* V_Ge near the GeO2/Ge(001) interface, 2.1 Å into the Ge from interface 1, at a site bonded to 4 Ge: TASK (remark: one site in one model; one charge is only metastable; the defect moves or rebonds away from this site; includes a wider rearrangement of the stack; not converged with the cell's size; the same calculation in HSE06 missed its lab check) (-2/-3) charge transition level above the Ge VBM 1.39 eV
* oxygen vacancy (V_O) in the vicinity of the HfO2/Ge(001) interface, 0.4 Å into the amorphous HfO2 from interface 1, the upper (001) face of Ge against HfO2, at a site bonded to 2 Ge + 1 Hf: HISS (remark: one site in one model; one charge is only metastable; a nearby site is lower; a lower state of another sort isn't counted; includes a wider rearrangement of the stack; a lower structure may be missing; a broken-symmetry spin state; the same calculation in HSE06 missed its lab check) (+2/0) charge transition level above the Ge VBM -0.06 eV